Calculations on an F atom (in C4F5; bonded to C; F-C 1.36 Å; one of 4 alike) of reacted octafluorocyclobutane (split into F (on Ti), C4F5 (on Ti) and 2 × F (on Si and Ti)) on clean C54-TiSi2(001) slab (adsorbate coverage of 0.64 per nm²) with r2SCAN+rVV10 (remark: the thin slab distorts; the surface is metastable, as it has a lower form; other products may be lower) yield a height relative to the topmost heavy atom of the surface before adsorption of 3.3 Å.

With r2SCAN-D4/SMD//B3LYP-D4 with 12 explicit outer waters, we obtain for the aqueous equilibrium [WOF2(OH)(H2O)2] + HF ⇌ [WOF3(H2O)2] + H2O (remark: not checked against measurements, and ωB97M-V/SMD's mean absolute error on binding constants is 1.8 log units) a log10(K_eq) at T = 25 °C of 1.1.